Simulation summary

r²SCAN+rVV10 run on BaCaAs (#139) finished: atomic volume = 32.0 Å³ per atom
PBEsol run on CsLiAu2S2 (#66) finished: crystal density = 6.69 g/cm³